Computed values

We ran DFT (r2SCAN) on the (100) HfN6Ti5 surface [C2/m, No. 12] (film thickness 9.0 Å) and found that its vacuum work function is 3.0 eV.

We ran DFT-PBE on a Ga dopant on a Si site in GeO6Si2 [C2, No. 5] (1 in every 8 substituted) and found that its energy of substitution is 5.6 eV.

We ran revTPSS on the (110) In2N5Sc2Y surface [I4mm, No. 107] (film thickness 7.0 Å) and found that its CBM depth below vacuum is 3.4 eV.

We ran DFT (r2SCAN) on HfO10SnW2 [Pm, No. 6] and found that its mean atomic volume is 13 Å³ per atom.

We ran DFT-PBEsol on the (110) surface of B2 ScAg [Pm-3m] (7.2 Å film) and found that its density of states N(E) averaged over approximately EF ± 0.2 eV is 1.199 states/eV per atom.

When gallium phosphide (GaP) is calculated with DFT-PBE, the ε(0) is 13. As measured, GaP (F-43m) has a static permittivity of 10.7.

We ran DFT-PBEsol on a neutral vacancy on the Ge sublattice (site 2 of 2) in C2GePb [P3m1, No. 156] (32-site supercell) (remark: doubtful: the moment doesn't fit the electron count, so bands are partly filled on this k-mesh) and found that its calculated HOMO-LUMO energy gap ΔEHL is 0.000 eV.

We ran DFT-PBEsol on ScAlB2N4 [P3m1] and found that its formation energy from the elements is -0.9 eV/atom.